Computed values

SnCd2Se4 (#82)
functional: PET-OMAD-S (machine-learned potential)
formation energy: -0.46 eV per atom

Zr3As2(001) slab (#62), 10.1 Å thick layer
functional: PBEsol
calculated electronic band gap: 0.00 eV